Calculated properties

With r2SCAN+SOC, we obtain for the (100) surface of orthorhombic BaSr2Zn4 in Immm (4.4 Å film) a WF of 2.53 eV.

With LDA, we obtain for antimony on the selenium site (Sb_Se) (site 2 of 2) in a sheet of Mo2SSe2Te (1 in 12) (remark: doubtful) a WF of 4.96 eV.